Calculated properties

According to HSE06+D3(BJ), TaMoSSe$_{3}$ (space group #164) (at 8 gigapascals) has an elastic constant C$_{33}$ of 197.4 GPa, an elastic constant C$_{44}$ of 38.11 GPa and a VRH Poisson's ratio of 0.266.
According to DFT (r2SCAN), Ca$_{2}$Ir$_{4}$CdSi$_{3}$ (space group #115) has an elastic constant C$_{33}$ of 229.5 GPa, an elastic constant C$_{44}$ of 36.20 GPa, a VRH Poisson's ratio of 0.357, a longitudinal wave speed c$_{L}$ in a polycrystal of 4.727 km s⁻¹, a S-wave velocity of the polycrystalline material of 2.226 km s⁻¹ and a Debye temperature (elastic) of 286.8 K.
At the DFT (r2SCAN) level, Hf$_{2}$Co$_{2}$Ag (space group #127) shows an elastic constant C$_{33}$ of 233.7 GPa, an elastic constant C$_{44}$ of 72.12 GPa, a VRH Poisson's ratio of 0.321, a longitudinal wave speed c$_{L}$ in a polycrystal of 4.435 km s⁻¹, a S-wave velocity of the polycrystalline material of 2.279 km s⁻¹ and a Debye temperature (elastic) of 302.8 K.
According to hybrid DFT (HSE06), Al$_{5}$As$_{4}$Sb (space group #82) has an elastic constant C$_{33}$ of 109.8 GPa, an elastic constant C$_{44}$ of 53.59 GPa, a VRH Poisson's ratio of 0.256, a Vickers hardness predicted by an empirical model of 6.311 GPa, a longitudinal wave speed c$_{L}$ in a polycrystal of 5.755 km s⁻¹ and a S-wave velocity of the polycrystalline material of 3.297 km s⁻¹.
According to DFT (PBEsol), Lu$_{3}$O (space group #182) has an elastic constant C$_{33}$ of 144.4 GPa, an elastic constant C$_{44}$ of 51.26 GPa, a VRH Poisson's ratio of 0.245, a longitudinal wave speed c$_{L}$ in a polycrystal of 3.604 km s⁻¹, a S-wave velocity of the polycrystalline material of 2.095 km s⁻¹ and a Debye temperature (elastic) of 253.8 K.
According to hybrid DFT (HSE06), CsCaP (space group #129) has an elastic constant C$_{33}$ of 33.91 GPa, an elastic constant C$_{44}$ of 7.52 GPa, a VRH Poisson's ratio of 0.268, a longitudinal wave speed c$_{L}$ in a polycrystal of 3.530 km s⁻¹, a S-wave velocity of the polycrystalline material of 1.988 km s⁻¹ and a Debye temperature (elastic) of 201.2 K.
At the DFT (PBEsol) level, Co$_{2}$PtAl$_{3}$ (space group #123) shows an elastic constant C$_{33}$ of 251.4 GPa, an elastic constant C$_{44}$ of 114.1 GPa, a VRH Poisson's ratio of 0.285, a longitudinal wave speed c$_{L}$ in a polycrystal of 6.114 km s⁻¹, a S-wave velocity of the polycrystalline material of 3.355 km s⁻¹ and a Debye temperature (elastic) of 481.7 K.
According to HISS, LiAgAl$_{2}$Se$_{4}$ (space group #82) (in the unit cell of LiAgGa$_{2}$Se$_{4}$) has an elastic constant C$_{33}$ of 63.96 GPa, an elastic constant C$_{44}$ of 29.53 GPa, a VRH Poisson's ratio of 0.311, a longitudinal wave speed c$_{L}$ in a polycrystal of 4.257 km s⁻¹, a S-wave velocity of the polycrystalline material of 2.228 km s⁻¹ and a Debye temperature (elastic) of 257.7 K.